Calculated properties

Crystal, Symmetry, Case, Functional, Closest Ar-Ni contact [Å], Closest Ar-Si contact [Å], Shortest Ar–V_Ni distance [Å]
cubic Ni3Si (trinickel silicide), "Pm-3m, No. 221", "Ar_i, another low site, Ar takes a site of Si and pushes that atom out, Ar next to 11 Ni and 2 Si, host Si/Ni displaced off the lattice sites, 0.51 Å from the nearest ideal Si site", r²SCAN, 2.34, 2.43, 2.9